Simulation summary

VNi₅Si₃ [Pnma]
functional: r²SCAN
elastic shear modulus: 65.6 GPa
Young's modulus E: 177 GPa